Computed values

With TASK, we obtain for a Ge dangling bond (backed by three O) with P in place of the Ge near the interface of nitrided GeO2 on Ge(001) (a-GeO₂ side of interface 1, d = 5.1 Å) (remark: one site in one model; shallow levels aren't counted) a Fermi-level-independent charge state within the band gap of Ge of 0.00 e. Calculations on the •Ge≡Ge3 defect near the SiO₂/Ge(001) interface (0.7 angstroms inside the germanium from interface 1) with HSE06 (remark: one site in one model; shallow levels aren't counted) yield a Fermi-level-independent charge state within the band gap of Ge of -1 e. Calculations on an O vacancy near the interface of Al2O3 on Ge(001) (3.5 Å into the amorphous Al2O3 from interface 1, the upper (001) face of Ge against Al2O3, at a site bonded to 3 Al) with HSE06 (remark: one site in one model; shallow levels aren't counted; includes a wider rearrangement of the stack; a lower structure may be missing) yield a Fermi-level-independent charge state within the band gap of Ge of 2 e.